amorphous SiO2 film surface with an areal OH density of 4.1/nm², tricarbonyl(1,3-cyclohexadiene)ruthenium adsorbed on a full inhibitor layer of butylphosphonic acid (bound by BuPO3H2 + OH* → PC4H10O3* + H2O; 3.4 per nm²), at a gas pressure of 10 Pa, in a 1.45 nm² simulation cell / transition-state theory on rev-vdW-DF2//r2SCAN+rVV10 (remark: not checked against measurements; one patch of a glass that a learned potential made; the slab has a lower form; with estimated vibrations) / log10 of the equilibrium fractional coverage by the intact molecule, ignoring reactions (250 °C) -9.5
clean W(110), dichlorobis(cyclopentadienyl)hafnium adsorbed on a full inhibitor layer of butanethiol (bound by BuSH → C4H9* + S* + ½ H2; 2.7 per nm²), at a gas pressure of 10 Pa, in a 1.48 nm² simulation cell / transition-state theory on r2SCAN+rVV10 (remark: not checked against measurements; with estimated vibrations) / log10 of the equilibrium fractional coverage by the intact molecule, ignoring reactions (250 °C) -6.0
amorphous Si3N4 with 4.3×10¹⁴ cm⁻² NH2 and 4.3×10¹⁴ cm⁻² NH, bis(ethylcyclopentadienyl)ruthenium adsorbed on a full inhibitor layer of pivalic acid (bound by tBuCOOH + NH2* → C5H9O2* + NH3; 3.4 per nm²), less one molecule per cell,, at a gas pressure of 10 Pa, in a 1.16 nm² simulation cell / transition-state theory on rev-vdW-DF2//r2SCAN+rVV10 (remark: not checked against measurements; one patch of a glass that a learned potential made; the slab has a lower form; with estimated vibrations) / log10 of the equilibrium fractional coverage by the intact molecule, ignoring reactions (250 °C) -8.1